r2SCAN predicts that Cu2 Mo1 Ti1 (Imm2) has a formation energy from the elements of 0.18 eV per atom.
SCAN predicts that Ca1 O2 (Immm) (-1.5% biaxial strain in the (100) plane) has an energy difference ΔE with respect to the unstrained lattice of 3.921 meV per atom and a mean in-plane stress σ∥ (positive = tensile) of -2.846 GPa.
MACE-MPA-0 (machine-learned potential) gives Hf3TiN4 (Cmmm) a formation energy from the elements of -1.80 eV per atom.
WC gives Au2 Ti3 Zr3 (R32) (remark: doubtful: it includes the strain energy of another functional's geometry) a formation energy from the elements of -0.37 eV per atom.